{"formula": "CdFO2Sb", "sg": "P2_1/m, monoclinic", "case": "isolated sheet, 2 layers", "xc": "HSE06+D3", "cleavage energy [J/m²]": 1.08}
{"formula": "Hf2TaSe6", "sg": "R-3", "case": "sheet, 4 layers", "xc": "r2SCAN+rVV10", "cleavage energy [J/m²]": 0.36}